Calculated properties

Within r²SCAN+U, FeAc2SbO7 in Imma, orthorhombic is found to have a Fe-projected spin moment magnitude from a calculation with spin-orbit coupling of 4.05 μ_B. V2NbSb in Ama2, orthorhombic was studied in r2SCAN meta-GGA, where its Nb 4d orbital occupancy per atom equals 4.6, its occupied Nb 4d band center relative to the Fermi level equals -2.10 eV, its V 3d orbital occupancy per atom equals 4.0, its occupied V 3d band center relative to the Fermi level equals -1.41 eV, its Sb 5s orbital occupancy per atom equals 1.4 and its occupied Sb 5s band center relative to the Fermi level equals -10.79 eV. C10H7BrClNO in P-1, triclinic was studied in r²SCAN+rVV10, where its oxygen electric field gradient (Vzz) equals 13.2 ×10²¹ V/m², its asymmetry parameter η of the O EFG tensor equals 0.13, its O quadrupolar coupling constant CQ (absolute value) equals 8.15 MHz, its highest zero-field quadrupole resonance frequency of the O nuclei equals 2.44 MHz, its nitrogen electric field gradient (Vzz) equals -8.28 ×10²¹ V/m² and its asymmetry parameter η of the N EFG tensor equals 0.01. La2IrZn3Ga4 in P-4m2 was studied in r2SCAN meta-GGA, where its average volume per atom equals 19.3 Å³/atom. Within r²SCAN+rVV10, La6SbAs3Se2 in C2/m, monoclinic is found to have a g(EF) of 0.32 per eV per atom. Within r²SCAN+U, Ga2NiO4 in P4122, tetragonal is found to have a nickel electric field gradient (Vzz) of 0.056 ×10²¹ V/m², an asymmetry parameter η of the Ni EFG tensor of 0.72, a Ni quadrupolar coupling constant CQ (absolute value) of 0.220 MHz and a highest zero-field quadrupole resonance frequency of the Ni nuclei of 0.119 MHz. Within r2SCAN meta-GGA, Zn9Hf2Sc in R-3m, rhombohedral is found to have a ΔEf of -0.28 eV/atom. Within r²SCAN+rVV10, Ba5Bi3O in I4/mcm is found to have a ΔEf of -1.59 eV/atom. Within r²SCAN+U, MgVO2 in R-3m is found to have an energy above the hull (EAH) of 0.0 meV per atom and a calculated density of 4.61 g cm⁻³. Gd2GeBr2 in P-3m1, trigonal was studied in r²SCAN+rVV10 shifted to the HSE06 gap, where its calculated blueshift of the absorption onset from the bandgap equals 0.30 eV, its absorption threshold for vertical transitions at α = 10 μm⁻¹ equals 0.89 eV, its coefficient of direct absorption for 589 nm light equals 19 per μm and its ideal solar cell efficiency for a 0.5 μm thick absorber with direct absorption only equals 11.6 %. Within r2SCAN meta-GGA, AlGaCuZr in Pmmm, orthorhombic is found to have an elastic shear modulus of 76.1 GPa, a modulus of elasticity of 189 GPa, a Poisson's ratio σ of 0.24, a calculated density of 6.50 g cm⁻³, a bulk modulus B of 121 GPa and an elastic anisotropy index Aᵁ of 0.18. Within r2SCAN meta-GGA, SrPdP2O7 in Imma is found to have a band gap pressure coefficient of -35.5 meV/GPa, a calculated hydrostatic deformation potential of the gap (dE_g/dlnV) of 2.33 eV, a calculated aV (lowest direct gap) of 2.29 eV and a bulk modulus B of 65.6 GPa. Ag3Tb2CsSe5 in Cmcm, orthorhombic was studied in r²SCAN+rVV10, where its elastic shear modulus equals 23.4 GPa, its modulus of elasticity equals 60.5 GPa, its Poisson's ratio σ equals 0.29, its calculated density equals 6.78 g cm⁻³, its bulk modulus B equals 48.9 GPa and its elastic anisotropy index Aᵁ equals 0.31. C8H9BCuF6N4 in P4/nbm was studied in r²SCAN+rVV10, where its electron effective mass for density of states calculations equals 21 m_e, its conduction band effective density of states Nc at 300 K equals 2.5e+21 cm^-3, its energy of the next same-spin conduction band above the lowest conduction band equals 0.44 eV, its hole effective mass mp* equals 2.1 m_e, its valence-band density-of-states effective mass equals 4.1 m_e and its valence-band effective DOS at 300 K equals 2.1e+20 cm^-3. K3H2At3 in P-1, triclinic was studied in r²SCAN+rVV10, where its hydrogen electric field gradient (Vzz) equals 2.97 ×10²¹ V/m², its asymmetry parameter η of the H EFG tensor equals 0.06, its H quadrupolar coupling constant CQ (absolute value) equals 0.205 MHz and its highest zero-field quadrupole resonance frequency of the H nuclei equals 0.157 MHz. C8H7IO in Cc, monoclinic was studied in r²SCAN+rVV10, where its calculated energy gap equals 3.02 eV.